Calculated properties

crystal; method; remark; result
Ia-3 Tm2O3(110) on F-43m ErNiSb(110); r2SCAN+rVV10 with HSE06 band edges; 4f levels left out; "valence offset (film less substrate) -3.89 eV; conduction offset (film less substrate) 1.35 eV"
CdSe(10-10) contacted by Pd2Si; r2SCAN with HSE06 band edges; "this method failed a lab check: a barrier's change between two contacts on one III–V crystal; this method failed a lab check: a barrier's change between two nitrides or other such compounds on Si or Ge"; "electron barrier 0.25 eV; hole barrier 1.17 eV"